First-principles data

According to RPBE, CrFeS2 (P-3m1) has a magnetic moment of 1.51 μ_B/atom.